DFT results

BaLaFeSnO₆ [Pc], antiferromagnetic order between adjacent (001) planes by r²SCAN → net magnetic moment μ 0.0 μ_B/atom
Sc₆Ru₄FeCo [P4/mmm], under uniaxial strain of +3% in the [100] direction by r²SCAN → net magnetic moment μ 0.2 μ_B/atom
PdMn [P4/mmm] by PBEsol+SOC → net magnetic moment μ 0.0 μ_B/atom
EuAuTeF [P4/nmm] by PBEsol+SOC → net magnetic moment μ 1.7 μ_B/atom